Simulation summary

PET-MAD-S 1.6 (machine-learned potential) run on C5 Nb1 Ta2 W2 in #166, +1.5% (0001) biaxial strain finished: average volume per atom = 11 Å³ per atom
HSE run on Mo1 O6 Te1 in #99 finished: computed VBM–CBM gap = 1.3 eV